Calculated properties

At the PET-OMat-S (machine-learned potential) level, scheelite-type O4VY (-2% strain applied along the [001] axis) shows a strain energy per atom of 2.250 meV per atom and a uniaxial normal stress (compression negative) of -3.004 GPa.